Calculated properties

compound & symmetry & theory & result \\
\hline
Sr(OH)Cl·4H2O & P-1, no. 2 & r2SCAN+rVV10 & Cl NQCC (absolute value) 2.37 MHz; highest ν_NQR(Cl) 1.19 MHz \\
ScCo3Si2 & P6/mmm, no. 191 & DFT (r2SCAN) & Co NQCC (absolute value) 20.9 MHz; highest ν_NQR(Co) 4.34 MHz; silicon electric field gradient (Vzz) -4.70 ×10²¹ V/m²; Si quadrupolar asymmetry parameter ηQ 0.00 \\
niobium monosulfide & Pnma, no. 62 & DFT (r2SCAN) & S NQCC (absolute value) 1.98 MHz; highest ν_NQR(S) 0.993 MHz \\
RbK2HgF6 & P2_1/c, no. 14 & DFT (r2SCAN) & K NQCC (absolute value) 3.11 MHz; highest ν_NQR(K) 1.68 MHz \\